[TASK] an O vacancy near the interface of amorphous HfO2 on amorphous InGa3Zn2O8, 0.7 Å into the amorphous InGa3Zn2O8 from interface 2 (remark: one site in one model; a metastable level in HSE06; the glass itself may hold the carrier; the same calculation in HSE06 missed its lab check): defect level (+1/0) above E_V of a-InGa3Zn2O8 = 2.08 eV
[HSE] V_O near the a-Al2O3/a-InGa3Zn2O8 interface, at a depth of 2.6 Å in amorphous InGa3Zn2O8 from interface 1 (remark: one site in one model; a metastable level; the glass itself may hold the carrier; this method missed its lab check): defect level (+1/0) above E_V of a-InGa3Zn2O8 = 2.07 eV